DFT results

- low-cristobalite SiO₂ (101) facet terminated by single silanols at 4.9/nm², surface O atom (bonded to H and Si, and to In of the adsorbate; donating an H bond to O; 0.1 Å below the adsorbate-free surface's top heavy atom) beside the adsorbed product of the step O-InCl2* + Sb(SiMe3)3 → O-InCl(Sb(SiMe3)2)* + SiMe3Cl (earlier: InCl3 monomer binds at O-H and loses Cl as HCl), adsorption density 0.61 nm⁻²: r2SCAN+rVV10 (remark: the product may have lower forms) bonded O–H distance 0.98 Å, bonded O–Si distance 1.67 Å, O–In bond length to the adsorbate 2.33 Å, H···acceptor distance of the hydrogen bond donated to O 2.17 Å
- hydroxylated monoclinic HfO2(-111), with 2.3 terminal OH and 2.3 bridging OH per nm², surface O atom (bonded to 3 Hf, and to Al of the adsorbate; 1.1 Å below the adsorbate-free surface's top heavy atom) beside intact adsorbed AlMeCl2, coverage 0.76 per nm²: r2SCAN on r2SCAN+rVV10 geometries (remark: a bond of the surface opens) ground-state Bader charge of O -1.46 e, Bader charge of O with the core hole (hole charge included) -0.88 e